compound & space group & case & functional & remark & result \\
\hline
disilicon dinitride oxide & Cmc21 & P_Si–C_N center, charge 0, atom: P with 1 O at 1.60 Å, 1 C at 1.65 Å and 2 N at 1.67 to 1.68 Å, part of the defect & r2SCAN ΔSCF & such values missed their lab check, which had only other elements & core-level P 2p binding-energy shift (relative to P on Si's site at charge +1) -1.89 eV; initial-state part of the P 2p shift (relative to P on Si's site at charge +1) -1.75 eV; final-state (screening) part of the P 2p shift (relative to P on Si's site at charge +1) -0.14 eV \\
aqueous-phase hydrolysis of the Si-O linkage by water in the Si(OH)3-OSiH3 cluster representing SiO2 & - & 4 further explicit waters, in pure water, associative path & PBE0-D3(BJ)/SMD//B3LYP-D4 & this method missed its lab check & Gibbs energy barrier at 25 °C (largest rise from the reactants or any minimum reached first) 80.2 kJ/mol; log10 of the Eyring rate per bond in s⁻¹ (25 °C, in pure water) -1.2 \\
SrIn2 & P63/mmc & r2SCAN structure & r2SCAN+SOC & - & product ρλ of resistivity and mean free path (constant mean free path, along a) 90.0 ×10⁻¹⁶ Ω m²; product ρλ of resistivity and mean free path (constant mean free path, along c) 213 ×10⁻¹⁶ Ω m²; product ρλ of resistivity and mean free path (constant mean free path, from the conductivity's mean over directions) 111 ×10⁻¹⁶ Ω m² \\
Ti solute atom at the [1-10]-axis Σ3 symmetric tilt CSL boundary on the (111) plane of bcc W & - & substituting on the most open W site, one solute atom per 0.70 nm² & r2SCAN & this method missed its lab check & segregation energy from a substitutional site in bulk W (negative if bound) 0.07 eV \\
amorphous InGaZnO4 (cooled at 270 K/ps) & - & H atom (of a hydroxyl; nearest O at 0.972 and 2.50 Å; its O has In at 2.15 Å (which has 5 O), In at 2.19 Å (6 O)) at interstitial H (charge +1; as a hydroxyl; nearest metals Zn at 2.6 Å, In at 2.6 Å, In at 2.7 Å, Ga at 3.4 Å and Ga at 3.4 Å) & r2SCAN & such values missed their lab check, which had only other elements; a learned potential made the glass & quadrupole coupling C_Q of ²H 0.285 MHz; field-gradient asymmetry η 0.02 \\
isolated F adatom on Mo(110) & - & - & transition-state theory on PBEsol with r2SCAN+rVV10's prefactor & the same calculation in r2SCAN+rVV10 missed its lab check on barriers & rate per path of hopping in the second easiest direction (25 °C) 2.3e+07 s⁻¹; rate per path of hopping in the second easiest direction (100 °C) 2.7e+08 s⁻¹; rate per path of hopping in the second easiest direction (250 °C) 4.4e+09 s⁻¹; rate per path of hopping in the second easiest direction (400 °C) 2.1e+10 s⁻¹ \\
CH2CHCH(a) → CH2CHC(a) + H(a) on the Rh(111) facet & - & - & RPBE//rev-vdW-DF2 & not checked against measurements & reaction energy (each species adsorbed separately) -0.17 eV \\
amorphous Al2O3 with 7.2 OH per nm² & - & F atom (in HF, which has no bond to the surface; bonded to H; donating an H bond to O) of reacted SF4 (split into F2OS (with O from the slab, with no bond to the surface), HF (with H from the slab, with no bond to the surface) and F (on Al)), coverage 0.90 per nm² & PBEsol ΔSCF on r2SCAN+rVV10 geometries & its lab check passed, but had no case like this; one small patch, and a learned potential made the glass; the surface is metastable, as it has a lower form; other products may be lower & core-level F 1s binding energy (from the vacuum level of the adsorbate-free surface, calibrated to one measured line) 690.59 eV \\
monoclinic HfO2 & P21/c & C on O's site next to Zr on Hf's site, charge -2, on the O site with 4 Hf at 2.14 to 2.25 Å & r2SCAN & such values missed their lab check & initial-state O 1s binding-energy shift from the perfect crystal (one atom 2.2 Å from the defect's centre) -0.67 eV; initial-state O 1s binding-energy shift from the perfect crystal (mean over 2 atoms 2.3 Å from the defect's centre) -0.50 eV; initial-state O 1s binding-energy shift from the perfect crystal (one atom 2.6 Å from the defect's centre) -0.51 eV; initial-state O 1s binding-energy shift from the perfect crystal (one atom 2.9 Å from the defect's centre) -0.46 eV; initial-state O 1s binding-energy shift from the perfect crystal (one atom 3.1 Å from the defect's centre) -0.56 eV; initial-state O 1s binding-energy shift from the perfect crystal (one atom 3.2 Å from the defect's centre, the lower in value of 2 sorts there) -0.57 eV \\
HfCp2Cl2 adsorbed on Si(100)-(2×1), with one Cl on each dimer atom & - & coverage 0.85 per nm², intact & r2SCAN+rVV10 & not checked against measurements & adsorption energy (negative if bound) -0.56 eV \\
two-atom system of uncharged P and In in free space & - & lowest electronic state found, positive if the In end is positive & scalar-relativistic r2SCAN & - & dipole moment (0.6 Å apart) 2.04 D; dipole moment (0.7 Å apart) -2.01 D; dipole moment (0.8 Å apart) -0.27 D; dipole moment (0.9 Å apart) 0.27 D; dipole moment (1 Å apart) 0.55 D; dipole moment (1.1 Å apart) 0.78 D \\
Sc-doped wurtzite AlN with Sc on 33.3% of cation sites & - & stress-free, one quasi-random Al32Sc16N48 cell, single domain & PBEsol & - & piezoelectric constant e33 2.69 C/m²; piezoelectric constant e31 -0.78 C/m²; piezoelectric constant e15 -0.25 C/m²; piezoelectric constant e31,f of a clamped film -2.71 C/m² \\
amorphous SiO2 with 4.1 OH per nm² & - & reaction O-H* + HfCp2Cl2 → O-Hf(C5H5)Cl2* + CpH (HfCp2Cl2 = dichlorobis(cyclopentadienyl)hafnium), 1.45 nm² cell & optB88-vdW//r2SCAN+rVV10 & r2SCAN+rVV10 missed its lab check on barriers; a higher saddle may lie on the way; one patch of a glass that a learned potential made; the slab has a lower form & transition-state energy (relative to the separated reactants) -0.09 eV \\
Ta(HN(CH3)2)(NH2) adsorbed on N-terminated ε-TaN(10-11) & - & - & r2SCAN+rVV10//rev-vdW-DF2 & the same calculation in rev-vdW-DF2 missed its lab check & formation energy (against Ta(s), CH4(g), NH3(g) and H2(g)) -0.31 eV \\
wurtzite AlN & P63mc & Al on N's site, charge +1, spin 3/2, about C3v symmetry, nucleus: N with 4 Al at 1.88 to 1.89 Å, 2.95 Å from the atom with the most spin, mean of 3 alike & HSE06 & - & isotropic ¹⁴N hyperfine coupling a 8.81 MHz; axial ¹⁴N hyperfine coupling b (A∥ = a + 2b) 1.46 MHz; quadrupole coupling eQVzz/h of ¹⁴N 0.40 MHz; field-gradient asymmetry η 0.40; net spin on the atom (in its Voronoi cell) 0.093 electrons; net s spin on the atom (in its PAW sphere) 0.009 electrons \\
pre-reactive complex for the protonolysis reaction WCl5 + HCOOH → W(HCOO)Cl4 + HCl in the gas phase & - & doublet & ωB97M-V//ωB97X-D3(BJ) & not checked against measurements; strong spin-orbit coupling is left out & enthalpy at 298 K relative to the separated reactants -84.3 kJ/mol \\